Formula & Symmetry & Functional & Result \\
\hline
Pb8Sn7IrTe16 & #8 & r²SCAN+rVV10 & density 7.59 g/cm³; E_hull (compound itself excluded from the hull) 97 meV atom⁻¹; cohesive energy of the solid 3.33 eV per atom; electronic DOS g(EF) 0.19 per eV per atom \\
Fe7Si4O16 & #14 & r2SCAN & density 4.30 g/cm³; E_hull (compound itself excluded from the hull) 90 meV atom⁻¹; cohesive energy of the solid 5.69 eV per atom \\
La4Mg3Ag10 & #64 & r2SCAN & density 7.35 g/cm³; E_hull (compound itself excluded from the hull) -4 meV atom⁻¹; cohesive energy of the solid 3.20 eV per atom; electronic DOS g(EF) 0.60 per eV per atom \\
V2Ru3Be & #164 & r2SCAN & density 9.16 g/cm³; E_hull (compound itself excluded from the hull) -29 meV atom⁻¹; cohesive energy of the solid 5.80 eV per atom; electronic DOS g(EF) 0.28 per eV per atom \\
calcium magnesium nitride (CaMg2N2) & #164 & r²SCAN+rVV10 & density 2.99 g/cm³; E_hull (compound itself excluded from the hull) -56 meV atom⁻¹; cohesive energy of the solid 4.12 eV per atom \\
AgIn3As2S2 & #115 & r²SCAN+rVV10 & density 5.29 g/cm³; E_hull (compound itself excluded from the hull) 42 meV atom⁻¹; cohesive energy of the solid 3.36 eV per atom \\
Zr5ZnSb3 & #193 & r2SCAN & density 7.79 g/cm³; E_hull (compound itself excluded from the hull) -66 meV atom⁻¹; cohesive energy of the solid 4.97 eV per atom; electronic DOS g(EF) 0.42 per eV per atom \\
double perovskite Sr2CdWO6 & #14 & r2SCAN & density 6.90 g/cm³; E_hull (compound itself excluded from the hull) -6 meV atom⁻¹; cohesive energy of the solid 5.60 eV per atom \\
ThRhSb & F-43m & r2SCAN & density 10.07 g/cm³; E_hull (compound itself excluded from the hull) -118 meV atom⁻¹; cohesive energy of the solid 5.82 eV per atom \\
Hf7TaO16 & #1 & r²SCAN0 & density 10.27 g/cm³; E_hull (compound itself excluded from the hull) 22 meV atom⁻¹ \\
Zr3ZnN & #63 & r2SCAN & density 6.86 g/cm³; E_hull (compound itself excluded from the hull) -55 meV atom⁻¹; cohesive energy of the solid 5.67 eV per atom; electronic DOS g(EF) 0.68 per eV per atom \\
Ba3Co10O17 & R-3m & r2SCAN & density 6.35 g/cm³; E_hull (compound itself excluded from the hull) 14 meV atom⁻¹; cohesive energy of the solid 5.06 eV per atom; electronic DOS g(EF) 0.25 per eV per atom \\